monolayer of MoS2 to which 5.7 O per nm² have been added, recoil ejection of SO2 from the surface, S at z_top − 1.18 Å (z_top = highest atom), SO2 kicked as one unit along the outward normal, bonded to the surface via 2 S-O and 1 S-Mo, A = 1.40 nm², T = 0 K | r²SCAN | mean length of its S-O bonds to the surface before the kick: 1.56 Å | r(S–Mo) of the bond to the substrate prior to the kick: 2.77 Å | pre-kick mean S-O bond length in the group: 1.42 Å | net charge of the group from Bader analysis before the impulse: 1.21 e | initial Bader charge of the S recoil atom: 3.91 e | mean Bader charge on the bonded Mo neighbors before the kick: 2.32 e